First-principles data

compound & space group & case & functional & result \\
\hline
SnGeSeTe & Pm & +5.4% shear strain between [100] and [010] & r2SCAN+rVV10 & mean distance to the nearest neighbour 2.667 Å; shortest distance from Ge to its first shell of neighbours 2.528 Å; longest distance from Ge to its first shell of neighbours 2.778 Å \\
Ti$_{2}$HfCN$_{2}$ & No. 156 & - & PBE & lattice constant a 3.109 Å; lattice constant c 15.13 Å; density 8.238 g/cm³; mean distance to the nearest neighbour 2.175 Å; shortest distance from Ti to its first shell of neighbours 2.145 Å; longest distance from Ti to its first shell of neighbours 2.219 Å \\
NbW$_{2}$TaSi$_{5}$ (niobium tungsten tantalum silicide) & No. 8 & - & rev-vdW-DF2 & volume 15.0 Å³/atom \\
B2NP & P-6m2 & - & rev-vdW-DF2 & lowest optical phonon at the zone centre (negative if imaginary) -206.4 cm⁻¹ \\